Calculated properties

Fe2Te3O12 [P21/c] was studied in r2SCAN+rVV10 (remark: not the ground state), where its magnetic moment per atom equals 0.59 μB/atom.